bare Cu(111) surface, O atom (bonded to C and Hf; one of 2 alike) of intact adsorbed Hf(OtBu)4, adsorbate coverage of 0.67 per nm²
functional: r2SCAN+rVV10
O–C bond length: 1.42 Å
O–Hf bond length: 1.91 Å
z − z(top heavy atom of the adsorbate-free surface): 3.7 Å

cubic indium oxide, erbium on the indium site, In site with C2 symmetry, charge state +2, free-carrier scattering neglected, defect concentration 1 × 10²⁰ cm⁻³
functional: r2SCAN + T-matrix and Boltzmann transport
remark: this method missed its lab check on dopants that give free carriers
lattice thermal conductivity at 300 K with defect scattering from the mass difference only: 13.0 W/m-K

zircon-type hafnium orthosilicate, oxygen vacancy next to lanthanum substituting for hafnium (VO–LaHf), charge -1, atom: Si with 3 O at 1.67 to 1.69 Å, 1.4 Å from the defect
functional: HSE06 ΔSCF on r2SCAN geometries
remark: such values missed their lab check; the frozen core may make Si's shifts 10 to 20% too large
change in silicon 2p binding energy from its perfect-crystal value: -1.60 eV

SiO2 on Si3N4, Si atom (bonded to 3 N at 1.75 to 1.79 Å and 1 Si at 2.43 Å; 1.5 Å from the defect's centre; 0.5 Å into the amorphous Si3N4 from the interface) at an O vacancy (charge 0; 0.3 Å into the amorphous Si3N4 from the interface) in a stack
functional: r2SCAN ΔSCF on HSE06 geometries
remark: atoms' shifts narrowly missed their lab check; one small model of the interface; the frozen core made Si's shifts 12% too large in test molecules
core-level shift (CLS) of Si 2p from its mean binding energy inside the pristine (defect-free) amorphous Si$_{3}$N$_{4}$: -0.01 eV